When Li vacancy in Li2HPO3·H2O (P21/c) (site 4e at 0.31 0.16 0.44) is calculated with r²SCAN+rVV10 with HSE06 band edges (remark: further charges may be stable), the free-to-bound emission linewidth at 300 K (electron capture in charge state 0) is 0.84 eV.